Simulation summary

Within rev-vdW-DF2, Au₂AgCuO₄ (P2₁/m, monoclinic) is found to have a formation energy of -0.2 eV/atom.
Within SevenNet-0 (machine-learned potential), Ga₃PtSc₂YGe₂ (Amm2, orthorhombic) is found to have a formation energy of -0.8 eV/atom.
AlVO4 (Fd-3m) was studied in HSE06 hybrid DFT, where its formation energy equals -2.6 eV/atom.
Within MS-PBEl, LaPtAl (Pnma) (remark: doubtful: it includes the strain energy of another functional's geometry) is found to have a formation energy of -1.1 eV/atom.
Within vdW-DF3-opt1, ordered Ta₀.₅Nb₀.₅W (P4/mmm, tetragonal) (remark: doubtful: it includes the strain energy of another functional's geometry) is found to have a formation energy of -0.1 eV/atom.
Ni₃TiSi₄ (Pmc2₁, orthorhombic) was studied in HSE06 hybrid DFT, where its formation energy equals -0.5 eV/atom.
Within HSE06 hybrid DFT, Ta3NbB4 (Pm-3m) is found to have a formation energy of -0.8 eV/atom.
Within rVV10, ordered Hf₀.₄Zr₀.₆Se₂ (C2/m, monoclinic) is found to have a formation energy of -1.3 eV/atom.
Within DFT-LDA, ZnCu₂O₄ (Fd-3m, cubic) (remark: doubtful: it includes the strain energy of another functional's geometry) is found to have a formation energy of -1.1 eV/atom.
Within r2SCAN meta-GGA, ordered Cs₁.₅Rb₀.₅CdSnTe₄ (P222, orthorhombic) is found to have a formation energy of -0.8 eV/atom.
AuLuSi (P-6m2, hexagonal) was studied in r2SCAN meta-GGA, where its formation energy equals -0.8 eV/atom.
Within r2SCAN meta-GGA, InScLuF₇ (Immm, orthorhombic) is found to have a formation energy of -3.8 eV/atom.
Within OFR2, ZnCuPtTa (F-43m, cubic) (remark: doubtful: it includes the strain energy of another functional's geometry) is found to have a formation energy of -0.3 eV/atom.
NiCoNb₂Hf₂Ge₄ (Cm, monoclinic) was studied in r2SCAN meta-GGA, where its formation energy equals -0.6 eV/atom.
Within r2SCAN meta-GGA, Zn₂AgAu₂Ca (P-3m1, trigonal) is found to have a formation energy of -0.4 eV/atom.
Within r2SCAN+rVV10, NiTaHfSi₂ (C2/m, monoclinic) (remark: doubtful: it includes the strain energy of another functional's geometry) is found to have a formation energy of -0.8 eV/atom.
CaGa2Sn (Pnma) was studied in DFT (PBEsol), where its formation energy equals -0.4 eV/atom.
Ir12Sn3Ge (P-42m) was studied in PET-OMat-S (machine-learned potential), where its formation energy equals 0.0 eV/atom.
Within MACE-MPA-0 (machine-learned potential), K₈Au₄P₂BiSb (Imm2, orthorhombic) is found to have a formation energy of -0.5 eV/atom.
Within r2SCAN meta-GGA, MoTaZr₂C₄ (R3m, rhombohedral) is found to have a formation energy of -0.7 eV/atom.
Within DFT (PBEsol), CsPO2H2 (Pnma) is found to have a formation energy of -1.4 eV/atom.
Within r2SCAN meta-GGA, InAl4Sb5 (Imm2) is found to have a formation energy of -0.3 eV/atom.
silver difluoride (I4/mcm, tetragonal) was studied in DFT-LDA (remark: doubtful: it includes the strain energy of another functional's geometry), where its formation energy equals -1.2 eV/atom. As measured, AgF2 (Pbca) has a formation enthalpy of -354 kJ/mol (298.15 K).
Within r2SCAN meta-GGA, RhFe₂Zr₃ (P4/mmm, tetragonal) is found to have a formation energy of -0.3 eV/atom.